DFT results

Within rev-vdW-DF2, the reaction CoCp2* → Co(Cp)* + (Cp)* on Co/Si-terminated CoSi(100) precovered with 14.1 Si per nm² (1.56 nm² cell) (remark: DFT didn't follow the whole path) is found to have a d_TS(Co-C), breaking bond of 2.54 Å, an abs(ν_imag) at the TS, rigid slab of 226 cm⁻¹, a net QTAIM charge on the adsorbate in the transition state of -0.98 e and a zero-point energy correction to the forward activation energy of -0.09 eV.
Within rev-vdW-DF2, the reaction Co(tmeda)(C2H4)* → Co(tmeda)* + C2H4* on Co(0001) (tmeda: tetramethylethylenediamine) is found to have a d_TS(Co-C), breaking bond of 2.49 Å, an abs(ν_imag) at the TS, rigid slab of 53 cm⁻¹, a net QTAIM charge on the adsorbate in the transition state of 0.01 e and a zero-point energy correction to the forward activation energy of -0.01 eV.
Within rev-vdW-DF2, the reaction Co(CO)4* → Co(CO)3* + CO* on Al/Co-terminated CoAl(110) precovered with 3.3 C2H5 per nm² (0.91 nm² cell) (remark: the barrier may be too high, as the path starts above the reactants' lowest state) is found to have a d_TS(Co-C), breaking bond of 2.77 Å, an abs(ν_imag) at the TS, rigid slab of 23 cm⁻¹, a net QTAIM charge on the adsorbate in the transition state of -1.56 e and a zero-point energy correction to the forward activation energy of -0.01 eV.
the reaction Co(Cp)* + H* → Co* + CpH* on Co/Si-terminated CoSi2(110) was studied in rev-vdW-DF2 (remark: the saddle is only one stage's, and another may be higher; DFT didn't follow the whole path), where its d_TS(Co-C), breaking bond equals 2.21 Å, its length of the forming C-H bond in the transition state equals 1.47 Å, its abs(ν_imag) at the TS, rigid slab equals 1135 cm⁻¹, its net QTAIM charge on the adsorbate in the transition state equals -0.31 e and its zero-point energy correction to the forward activation energy equals -0.08 eV.